DFT results

We ran r2SCAN on Zr$_3$MgN in Pmmm, No. 47 (-3.6% uniaxial strain along [100], other dimensions held) and found that its mean distance to the nearest neighbour is 2.418 Å, its shortest distance from N to its first shell of neighbours is 2.213 Å and its longest distance from N to its first shell of neighbours is 2.226 Å.